DFT results

The (112̄0) facet of Pd₂CuAl₃ [P3̄m1] (4.3 Å film) was studied in EAM (force field), where its specific surface energy equals 1.17 J/m2. Within PBEsol, the (100) facet of TiPdNiAu [I4̄m2] (9.6 Å film) is found to have a specific surface energy of 2.23 J/m2. Within HSE06, the (110) facet of ZrVAg [P4/nmm] (8.6 Å film) (remark: doubtful: it includes the strain energy of another functional's geometry) is found to have a specific surface energy of 1.68 J/m2. The (101̄0) facet of La₃Rh₂CuIn₃ [P6̄2m] (19.5 Å film) was studied in PBEsol, where its specific surface energy equals 1.13 J/m2.